## In3GaSe4, sheet, +4% biaxial strain in its plane
HSE06@PBE results
theoretical lowest direct bandgap: 1.720 eV

## Cd$_{3}$STe$_{2}$ in P-3m1
WC results
enthalpy of formation: -0.33 eV per atom